Computed values

## rock-salt HfC
GGA-PBE results
density of states within about 0.4 eV of the Fermi level: 0.150 states/eV per atom

## FeCoSb2PS (space group Pm), 1 + 1 superlattice
GGA-PBEsol results
density of states within about 0.4 eV of the Fermi level: 0.432 states/eV per atom
spin polarisation near the Fermi level: -23.13 %
largest spin moment on one atom: 0.794 μB

## barium nickel phosphide (BaNi2P2) (space group I4/mmm)
WC results
density of states within about 0.4 eV of the Fermi level: 0.725 states/eV per atom

## SrNaIn2 intermetallic (space group Fm-3m)
r²SCAN results
density of states within about 0.4 eV of the Fermi level: 0.455 states/eV per atom

## Ta2Nb2AsP3 (space group Cm), superlattice with 1/1 periodicity
GGA-PBE results
density of states within about 0.4 eV of the Fermi level: 0.237 states/eV per atom

## mercury arsenide (HgAs2) (space group I4122)
BLYP results
density of states within about 0.4 eV of the Fermi level: 0.198 states/eV per atom

## Nb2SSeTe2 (space group P3m1)
DFT-LDA results
remark: doubtful
density of states within about 0.4 eV of the Fermi level: 0.772 states/eV per atom

## LaThAg4 intermetallic (space group P6/mmm), superlattice with 1/1 periodicity
r²SCAN results
density of states within about 0.4 eV of the Fermi level: 0.757 states/eV per atom
shear modulus (Hill average): 23.61 GPa
Young's modulus (Hill average): 63.59 GPa
elastic constant C11: 123.2 GPa
elastic constant C12: 73.16 GPa
elastic constant C13: 51.59 GPa

## TiTaN2 (space group P-6m2)
r²SCAN results
density of states within about 0.4 eV of the Fermi level: 0.425 states/eV per atom

## In3PSb2 (space group P3m1)
GGA-PBEsol results
density of states within about 0.4 eV of the Fermi level: 0.069 states/eV per atom

## LaSiGe (space group I-4m2), superlattice with 1/1 periodicity
r²SCAN results
density of states within about 0.4 eV of the Fermi level: 0.442 states/eV per atom

## TaWMo2P4 (space group Pmm2)
GGA-PBEsol results
density of states within about 0.4 eV of the Fermi level: 0.433 states/eV per atom

## Li4GaBSb2 (space group R-3m), 1 + 1 superlattice
DFT-LDA results
density of states within about 0.4 eV of the Fermi level: 0.194 states/eV per atom

## HfSSe (space group P63mc)
PBE+D3(BJ) results
density of states within about 0.4 eV of the Fermi level: 0.186 states/eV per atom

## LaZn2 intermetallic (space group P6/mmm)
DFT-LDA results
density of states within about 0.4 eV of the Fermi level: 0.989 states/eV per atom

## Hf3Zr3C2N2 (space group Pm), 2 + 2 superlattice
DFT-LDA results
density of states within about 0.4 eV of the Fermi level: 0.519 states/eV per atom

## lithium silver germanide (LiAg2Ge) (space group Fm-3m)
vdW-DF-C09 results
density of states within about 0.4 eV of the Fermi level: 0.235 states/eV per atom

## HfTiTaNbN4 (space group P2), superlattice with 2/2 periodicity
GGA-PBEsol results
density of states within about 0.4 eV of the Fermi level: 0.407 states/eV per atom

## CoNiSSe (space group P3m1), superlattice with 1/1 periodicity
GGA-PBE results
density of states within about 0.4 eV of the Fermi level: 0.856 states/eV per atom

## MoWGe2Si2 (space group C2/m), 2 + 2 superlattice
GGA-PBE results
density of states within about 0.4 eV of the Fermi level: 0.179 states/eV per atom

## tungsten hafnium titanium oxide (W2HfTiO8) (space group Pmma), superlattice with 2/2 periodicity
GGA-PBEsol results
density of states within about 0.4 eV of the Fermi level: 0.545 states/eV per atom

## A15 Nb3Au
SCAN results
density of states within about 0.4 eV of the Fermi level: 1.153 states/eV per atom

## MoTaS4 (space group P-6m2)
PBE+D3(BJ) results
density of states within about 0.4 eV of the Fermi level: 0.327 states/eV per atom

## InSn (space group P4/mmm), 1 + 1 superlattice
DFT-LDA results
density of states within about 0.4 eV of the Fermi level: 0.518 states/eV per atom
Drude plasma energy (mean over directions): 9.670 eV
Drude plasma energy (in the basal plane): 9.747 eV
Drude plasma energy (along c): 9.515 eV
resistivity times mean free path, ρλ (mean over directions): 7.354 10⁻¹⁶ Ω m²
resistivity times mean free path, ρλ (in the basal plane): 7.269 10⁻¹⁶ Ω m²